{"formula": "amorphous indium-gallium oxide (1:2 In:Ga)", "case": "O atom (neighbours Ga at 1.86 Å (which has 4 O), Ga at 1.87 Å (4 O), In at 2.10 Å (4 O)), no defects, quench #7, broadening = 1 eV, energy calibrated to expt. ZnO peak", "xc": "r²SCAN with half a core hole", "remark": "not checked against measurements; a learned potential made the glass", "maximum cross-section σ_max of the 1st of 3 O K-edge absorption peaks [Mb]": 1.14, "σ_peak (O K-edge, 2nd of 3 peaks) [Mb]": 1.45, "O K-edge XANES peak cross-section (peak 3 of 3) [Mb]": 0.71}
{"formula": "corundum (alumina)", "case": "La atom occupying an Al lattice site adjacent to an O vacancy (La_Al–V_O), charge -1, spin 1/2, about C1 symmetry, nucleus: O with 4 Al at 1.85 to 2.08 Å, 2.95 Å from the atom with the most spin", "xc": "r²SCAN on HSE06 geometries", "¹⁷O C_Q [MHz]": 1.90, "Voronoi spin population of the atom [electrons]": 0.035}
{"formula": "substitutional carbon (C_O) with additional fluorine near the a-Al2O3/a-InGaZnO4 heterointerface", "case": "1.2 Å into the a-InGaZnO4 from interface 1", "xc": "HISS", "remark": "one site in one model; includes a wider rearrangement of the stack; its depth differs with its charge; not checked against measurements", "dissociation energy for release of a free F atom, defect charge q = 0 in both initial and final states [eV]": 4.05}
{"formula": "quartz (silica)", "sg": "#154", "case": "P atom occupying a Si lattice site adjacent to a H interstitial defect (P_Si–H_i), total spin moment of 1 μB in the +1 charge state and 0 μB in the 0 charge state, with a metastable structure in the +1 charge state", "xc": "HSE", "remark": "one charge is never the lowest (negative U); one vibration describes it poorly; such values missed their lab check", "dimensionless Huang–Rhys coupling constant S for the defect relaxing in charge state +1 from its charge 0 geometry": 63, "effective mode energy in charge state +1, one-dimensional +1/0 configuration coordinate [meV]": 38, "dimensionless Huang–Rhys coupling constant S for the defect relaxing in charge state 0 from its charge +1 geometry": 43, "effective mode energy in charge state 0, one-dimensional +1/0 configuration coordinate [meV]": 88, "emission linewidth at 0 K for electron capture by the +1 charge state [eV]": 0.57}
{"formula": "Rh(100) + 3.5 Br/nm² (adsorbed on the bare surface)", "case": "reaction Br(g) → Br(surface), 1.15 nm^2 surface supercell", "xc": "r²SCAN+rVV10", "remark": "this method missed its lab check; its electronic state is in doubt", "mean differential reaction energy over the range from zero to this coverage [eV]": -3.94}
{"formula": "[Cd(SO4)(OH)(H2O)3]⁻(aq)", "case": "distorted trigonal bipyramidal, singlet, ligand bound by 1 sulfuryl O; ligand, in any protonation state: sulfate", "xc": "B3LYP-D4/C-PCM with no outer waters", "length of the O–H bond to the most positive H atom [Å]": 0.971, "vibrational ZPE [kJ/mol]": 266.7, "coordination number of Cd": 5}
{"formula": "lone H atom on monolayer h-BN (free-standing) with an SW (5-7-7-5) defect", "case": "relaxed defect with distinct sides, one designated upper", "xc": "transition-state theory on RPBE-D3(0) on r²SCAN+rVV10 geometries", "remark": "not checked against measurements; the atom heals the defect; the atom probably desorbs more easily than it passes; rough, by a factor of ten or more; no tunnelling", "log10 of the rate of crossing the barrier through the sheet in s⁻¹, from where it lands from above, 25 °C": -11.3, "log10 of the rate of crossing the barrier through the sheet in s⁻¹, from where it lands from above, 400 °C": 2.4}
{"formula": "reaction MoH2Cp2(g) + 3 SiH3Cl(g) → MoSi2(s) + cyclo[CH(SiCl3)CHCHCHCH](g) + CpH(g) + 5 H2(g)", "xc": "CCSD(T) with measured sublimation enthalpies and rev-vdW-DF2's formation energy of the solid", "heat of reaction at 298 K (ΔH) [eV]": -2.42}